First-principles data

| compound | case | theory | remark | lower-bound log₁₀ uptake-rate ratio, NiAl(110)/SiOCH, at 250 °C | lower-bound log₁₀ uptake-rate ratio, NiAl(110)/SiOCH, at 350 °C | upper end of the estimated range of log10 of the NiAl(110)-to-SiOCH uptake rate ratio at 250 °C | upper end of the estimated range of log10 of the NiAl(110)-to-SiOCH uptake rate ratio at 350 °C |
|---|---|---|---|---|---|---|---|
| bare NiAl(110) versus methylated amorphous SiO2 (a model of SiOCH), with 2.8 Si-CH3 and 1.4 OH per nm² | initial uptake of tricarbonyl(2,3-dimethylbutadiene)ruthenium with no inhibitor, 10 Pa precursor partial pressure | transition-state theory on r2SCAN+rVV10 (no better than guessing on published processes) | this method missed its lab check on sticking probabilities; first steps on ideal surfaces, not a film's selectivity; one patch of a glass that a learned potential made; the limits are for a further step that takes 1 s or no time; the slab may have a lower form; this approach missed its lab check on selectivity; uptake on NiAl(110) may be too high; uptake on SiOCH may be too low | 12.0 | 10.9 | 13.6 | 13.5 |